When Gd2Be2O4Te (C222) is calculated with PBE, the largest atomic moment is 6.78 μB, the magnetisation is 0.00 T and the lead of parallel spins over the best other order is -4 meV per magnetic atom. When PH5Cl4 (No. 12) is calculated with r2SCAN+D4, the energy of formation is -0.5 eV per atom. When LiScCl3 (Fddd) is calculated with r²SCAN, the largest altermagnetic splitting is 0.26 eV, the mean altermagnetic splitting is 0.092 eV and the lead of the best altermagnetic order over the best other is 2.2 meV per magnetic atom. When RbK3O2 (No. 129) is calculated with r²SCAN, the electronic permittivity by r2SCAN is 3.03.